{"compound": "RuO₂ (ruthenium dioxide)", "space_group": "P4₂/mnm", "system": "P hopping between interstitial positions, rate-limiting transition state for 3D diffusion, P adjacent to 5 O", "method": "DFT-r2SCAN", "remark": "run without spin, though r2SCAN would give the crystal moments", "minimum P-O distance [angstrom]": 1.63, "separation of the phosphorus atom from the closest ideal P-neighboring oxygen lattice site [angstrom]": 1.52}